| compound | symmetry | case | method | ¹³C Fermi contact term a [MHz] | dipolar ¹³C hyperfine coupling constant T (A∥ = a$_{iso}$ + 2T) [MHz] | spin density integrated over the atom's Voronoi cell [electrons] |
|---|---|---|---|---|---|---|
| 4H-SiC | P63mc | vacancy of Si next to interstitial F, 4H polytype, charge -2, spin 1/2, on the quasi-cubic site of Si, about Cs symmetry, nucleus: C with 4 Si at 1.86 to 1.90 Å, 2.86 Å from the atom with the most spin, mean of 2 alike | PBEsol on HSE06 geometries | 12.0 | 3.82 | 0.035 |